First-principles data

* LiNbO$_{3}$ (lithium metaniobate) (C2/m): DFT-LDA ρ$_{calc}$ 4.319 g cm⁻³, average nearest-neighbor distance 1.962 Å, a 4.973 Å, unit-cell parameter b 9.535 Å, unit-cell edge length c 4.922 Å, lattice parameter β (conventional cell) 103.1 deg; vs experiment: LiNbO3 (point group 3m, R3c): density = 4.7 g/cm³ (single crystal)
* ScNbO$_{4}$ (scandium orthoniobate) (P-4m2): DFT (PBEsol) ρ$_{calc}$ 5.391 g cm⁻³, average nearest-neighbor distance 2.001 Å, a 3.474 Å, unit-cell edge length c 5.152 Å, average distance from the Sc site to its 4 nearest neighbors 2.039 Å
* ordered PbI$_{0.25}$Cl$_{1.75}$ (Pm): DFT-LDA ρ$_{calc}$ 6.568 g cm⁻³, average nearest-neighbor distance 2.875 Å, a 7.561 Å, unit-cell parameter b 4.447 Å, lattice parameter β (conventional cell) 90.00 deg
* SnSi$_{11}$ (C2): r2SCAN meta-GGA ρ$_{calc}$ 2.801 g cm⁻³, average nearest-neighbor distance 2.369 Å, a 12.35 Å, unit-cell parameter b 5.530 Å, unit-cell edge length c 7.821 Å, lattice parameter β (conventional cell) 108.4 deg
* HfTaMo2 (P4/mmm): DFT (PBEsol) ρ$_{calc}$ 13.49 g cm⁻³, average nearest-neighbor distance 2.785 Å, a 3.224 Å, unit-cell edge length c 6.530 Å, average distance from the Hf site to its 8 nearest neighbors 2.844 Å
* Al$_{2}$O$_{3}$ (aluminium oxide) (R-3): DFT (PBEsol) ρ$_{calc}$ 3.763 g cm⁻³, average nearest-neighbor distance 1.854 Å, a 4.816 Å, unit-cell edge length c 13.44 Å, shortest distance between aluminum and a neighbouring atom 1.837 Å; vs experiment: Al2O3 (phase not stated): density = 3.98 g/cm³
* Ga$_{2}$InLuO$_{6}$ (R3): DFT (PBE) ρ$_{calc}$ 7.413 g cm⁻³, average nearest-neighbor distance 2.055 Å, a 5.352 Å, unit-cell edge length c 14.23 Å, average distance from the Lu site to its 6 nearest neighbors 2.216 Å
* GeZn$_{2}$O$_{3}$ (P3m1): DFT (PBEsol) ρ$_{calc}$ 5.318 g cm⁻³, average nearest-neighbor distance 1.990 Å, a 3.248 Å, unit-cell edge length c 17.19 Å, average distance from the Ge site to its 4 nearest neighbors 2.217 Å
* MgCuO2 (Cm): rev-vdW-DF2 ρ$_{calc}$ 4.494 g cm⁻³, average nearest-neighbor distance 1.965 Å, a 5.867 Å, unit-cell parameter b 3.004 Å, unit-cell edge length c 5.034 Å, lattice parameter β (conventional cell) 93.35 deg
* GaN (gallium mononitride): DFT (PBEsol) ρ$_{calc}$ 6.112 g cm⁻³, average nearest-neighbor distance 1.946 Å, a 3.183 Å, unit-cell edge length c 5.186 Å, average distance from the Ga site to its 4 nearest neighbors 1.948 Å; vs experiment: density = 6.1 g/cm³ (wurtzite, 300 K), a = 3.189, c = 5.186 Å (wurtzite, single crystal, 5e+19 carriers per cm³, 298 K, platelets grown at high pressure, high free-electron concentration, X-ray diffraction)
* YLa$_{3}$O$_{6}$ (R-3): DFT (PBE) ρ$_{calc}$ 5.658 g cm⁻³, average nearest-neighbor distance 2.320 Å, a 10.16 Å, unit-cell edge length c 11.84 Å, average distance from the Y site to its 6 nearest neighbors 2.295 Å
* GaS (gallium monosulfide) (P6$_{3}$/mmc), started as NiAs type: r2SCAN+D3(BJ) ρ$_{calc}$ 4.789 g cm⁻³, average nearest-neighbor distance 2.610 Å, a 3.560 Å, unit-cell edge length c 6.431 Å, shortest distance between gallium and a neighbouring atom 2.610 Å; vs experiment: GaS (hexagonal (lamellar), P63/mmc): density = 3.86 g/cm³
* stannite CZGeS: DFT (PBEsol) ρ$_{calc}$ 4.460 g cm⁻³, average nearest-neighbor distance 2.273 Å, a 5.266 Å, unit-cell edge length c 10.56 Å, average distance from the Ge site to its 4 nearest neighbors 2.269 Å; vs experiment: density = 4.354 g/cm³ (stannite, 300 K, X-ray), a = 5.342 Å (reported as stannite, Cu/Zn disorder likely, X-ray diffraction)
* YSc2AlN4 (C2): DFT (PBEsol) ρ$_{calc}$ 4.781 g cm⁻³, average nearest-neighbor distance 2.153 Å, a 6.325 Å, unit-cell parameter b 12.64 Å, unit-cell edge length c 5.537 Å, lattice parameter β (conventional cell) 124.7 deg
* zinc-blende BP (F-43m), +1.5% biaxial strain in the (001) plane: DFT (PBE) ρ$_{calc}$ 2.881 g cm⁻³, average nearest-neighbor distance 1.985 Å, shortest bond length from B to its first coordination sphere 1.985 Å, maximum distance from B to its first-shell neighbors 1.985 Å, lattice strain perpendicular to the (001) planes -0.647 %; vs experiment: unstrained BP (F-43m): density = 2.9 g/cm³
* MoZrHf$_{2}$O$_{8}$ (P2): DFT (PBE) ρ$_{calc}$ 6.644 g cm⁻³, average nearest-neighbor distance 2.052 Å, a 5.678 Å, unit-cell parameter b 5.680 Å, unit-cell edge length c 5.930 Å, lattice parameter β (conventional cell) 118.5 deg
* Mn$_{2}$OTe (P-6m2): DFT (PBE) ρ$_{calc}$ 6.370 g cm⁻³, average nearest-neighbor distance 2.461 Å, a 3.480 Å, unit-cell edge length c 6.299 Å, average distance from the O site to its 6 nearest neighbors 2.354 Å
* beta-manganese(IV) oxide: DFT (PBE) (remark: not the ground state) ρ$_{calc}$ 5.049 g cm⁻³, average nearest-neighbor distance 1.892 Å, a 4.455 Å, unit-cell edge length c 2.882 Å, average distance from the Mn site to its 6 nearest neighbors 1.903 Å; vs experiment: density = 5.06 g/cm³ (pyrolusite, single crystal), a = 4.38, c = 2.85 Å (pyrolusite, powder, XRD)
* Pt (Fm-3m): DFT (PBE) ρ$_{calc}$ 20.75 g cm⁻³, average nearest-neighbor distance 2.806 Å, a 3.968 Å, average distance from the Pt site to its 12 nearest neighbors 2.806 Å; vs experiment: density = 21.4 g/cm³ (fcc, 293 K), a = 3.931 Å (fcc, 293 K)
* NbVCSi (R3m): DFT (PBEsol) ρ$_{calc}$ 6.032 g cm⁻³, average nearest-neighbor distance 2.208 Å, a 3.008 Å, unit-cell edge length c 19.38 Å, average distance from the V site to its 3 nearest neighbors 2.013 Å
* Al$_{2}$NbCs$_{3}$Ge$_{3}$ (P-62m): DFT (PBE) ρ$_{calc}$ 3.982 g cm⁻³, average nearest-neighbor distance 3.033 Å, a 7.599 Å, unit-cell edge length c 6.367 Å, average distance from the Ge site to its 3 nearest neighbors 2.533 Å
* Ni$_{4}$MnCo$_{2}$Ru (P-4m2): DFT (PBEsol) ρ$_{calc}$ 9.631 g cm⁻³, average nearest-neighbor distance 2.477 Å, a 3.543 Å, unit-cell edge length c 6.988 Å, average distance from the Ru site to its 12 nearest neighbors 2.494 Å
* W3ZrS3Se5 (P3m1): PBE+D3(BJ) ρ$_{calc}$ 7.896 g cm⁻³, average nearest-neighbor distance 2.509 Å, a 3.318 Å, unit-cell edge length c 25.01 Å, average distance from the Zr site to its 6 nearest neighbors 2.575 Å
* Pd$_{4}$LaGd (F-43m), -2% biaxial strain in the (001) plane: DFT (PBEsol) ρ$_{calc}$ 10.76 g cm⁻³, average nearest-neighbor distance 2.810 Å, shortest bond length from La to its first coordination sphere 3.134 Å, maximum distance from La to its first-shell neighbors 3.309 Å, lattice strain perpendicular to the (001) planes 2.636 %
* PbBeSeS (Pmm2): DFT (PBEsol) ρ$_{calc}$ 5.713 g cm⁻³, average nearest-neighbor distance 2.352 Å, a 3.733 Å, unit-cell parameter b 3.947 Å, unit-cell edge length c 6.457 Å, average distance from the Pb site to its 4 nearest neighbors 2.857 Å
* CSi$_{7}$ (Pmm2): DFT (PBE) ρ$_{calc}$ 2.474 g cm⁻³, average nearest-neighbor distance 2.145 Å, a 3.650 Å, unit-cell parameter b 7.388 Å, unit-cell edge length c 5.192 Å, average distance from the C site to its 4 nearest neighbors 2.011 Å
* Ta8Nb2B5 (C2/m): DFT (PBEsol) ρ$_{calc}$ 13.09 g cm⁻³, average nearest-neighbor distance 2.235 Å, a 19.19 Å, unit-cell parameter b 3.147 Å, unit-cell edge length c 7.377 Å, lattice parameter β (conventional cell) 106.0 deg
* SnPdAg$_{2}$ (P4/nmm): DFT (PBEsol) ρ$_{calc}$ 10.57 g cm⁻³, average nearest-neighbor distance 2.790 Å, a 4.334 Å, unit-cell edge length c 7.372 Å, average distance from the Pd site to its 12 nearest neighbors 2.878 Å
* AlV3O6 (R3): DFT (PBE) ρ$_{calc}$ 4.650 g cm⁻³, average nearest-neighbor distance 1.938 Å, a 4.970 Å, unit-cell edge length c 13.81 Å, average distance from the V site to its 6 nearest neighbors 2.031 Å
* TiS2 (Fm-3m): DFT (PBEsol) ρ$_{calc}$ 3.598 g cm⁻³, average nearest-neighbor distance 2.560 Å, a 5.913 Å, average distance from the Ti site to its 8 nearest neighbors 2.560 Å; vs experiment: TiS2 (hexagonal, P-3m1): density = 3.22 g/cm³
* BaSrTi2O6 (Pmm2): DFT (PBE) ρ$_{calc}$ 5.392 g cm⁻³, average nearest-neighbor distance 2.062 Å
* MnHfZr (Imma): DFT (PBE) ρ$_{calc}$ 9.729 g cm⁻³, average nearest-neighbor distance 2.707 Å, a 5.294 Å, unit-cell parameter b 5.981 Å, unit-cell edge length c 7.001 Å, average distance from the Hf site to its 12 nearest neighbors 2.950 Å